Computed values

| Formula | System | Functional | Remark | Result |
|---|---|---|---|---|
| methylated amorphous SiO2 with 2.8 × 10¹⁴ Si-CH3/cm² and 1.4 × 10¹⁴ OH/cm² (SiOCH model) | HCOOH adsorbed, at a gas pressure of 10 Pa, in a 1.45 nm² simulation cell | transition-state theory on optB88-vdW//r2SCAN+rVV10 | not checked against measurements; one patch of a glass that a learned potential made; the slab may have a lower form | log10 of the equilibrium fractional coverage by the intact molecule, ignoring reactions (250 °C) -4.9 |
| amorphous Si3N4 surface with 4.3 NH2 nm⁻² and 4.3 NH nm⁻² | MoO2Cl2 adsorbed on a full inhibitor layer of 2,2,6,6-tetramethyl-3,5-heptanedione (enol) (bound by Hthd + NH2* → C11H19O2* + NH3; 1.7 per nm²), at a gas pressure of 10 Pa, in a 1.16 nm² simulation cell | transition-state theory on optB88-vdW//r2SCAN+rVV10 | not checked against measurements; one patch of a glass that a learned potential made; the slab has a lower form; with estimated vibrations | log10 of the equilibrium fractional coverage by the intact molecule, ignoring reactions (400 °C) -9.5 |
| clean (110) facet of Mo | pentakis(dimethylamido)tantalum adsorbed, at a gas pressure of 10 Pa, in a 1.12 nm² simulation cell | transition-state theory on r2SCAN+rVV10 | the adsorbed molecule has a nearly broken bond | log10 of the equilibrium fractional coverage by the intact molecule, ignoring reactions (250 °C) 0.0 |
| OH-terminated amorphous TiO2 (4.1 OH nm⁻²) | ethanol adsorbed, at a gas pressure of 10 Pa, in a 1.46 nm² simulation cell | transition-state theory on ωB97M-V//r2SCAN+rVV10 | not checked against measurements; one patch of a glass that a learned potential made | log10 of the equilibrium fractional coverage by the intact molecule, ignoring reactions (250 °C) -2.6 |
| bare Cu(111) | isopropoxodimethylaluminium adsorbed on a full inhibitor layer of acetic acid (bound by AcOH → C2H3O2* + ½ H2; 6.7 per nm²), less one molecule per cell,, 1.48 nm² cell, gas at 10 Pa | transition-state theory on r2SCAN+rVV10 | not checked against measurements; with estimated vibrations | log10 of the equilibrium fractional coverage by the intact molecule, ignoring reactions (250 °C) -1.4 |
| clean (0001) facet of Ru | tetrakis(dimethylamido)hafnium adsorbed on a full inhibitor layer of hexanethiol (bound by HexSH → C6H13S* + ½ H2; 5.7 per nm²), less one molecule per cell,, at a gas pressure of 10 Pa, in a 1.57 nm² simulation cell | transition-state theory on rev-vdW-DF2//r2SCAN+rVV10 | not checked against measurements; with estimated vibrations | log10 of the equilibrium fractional coverage by the intact molecule, ignoring reactions (250 °C) -9.8 |
| OH-terminated amorphous Al2O3 (7.2 OH nm⁻²) | MoOCl4 adsorbed on a full inhibitor layer of aniline (bound by aniline + OH* → C6H6N* + H2O; 4.5 per nm²), at a gas pressure of 10 Pa, in a 1.11 nm² simulation cell | transition-state theory on HSE06-D3(BJ)//r2SCAN+rVV10 | not checked against measurements; its electronic state is in doubt; one patch of a glass that a learned potential made; the adsorbed precursor is ionized, so this holds only at about one per cell; the slab has a lower form; with estimated vibrations | log10 of the equilibrium fractional coverage by the intact molecule, ignoring reactions (400 °C) -7.7 |
| bare W(110) | trichloro(cyclopentadienyl)hafnium adsorbed on a full inhibitor layer of acetic acid (bound by AcOH → C2H3O2* + ½ H2; 7.4 per nm²), 1.48 nm² cell, gas at 10 Pa | transition-state theory on r2SCAN+rVV10 | not checked against measurements; with estimated vibrations | log10 of the equilibrium fractional coverage by the intact molecule, ignoring reactions (250 °C) -9.1 |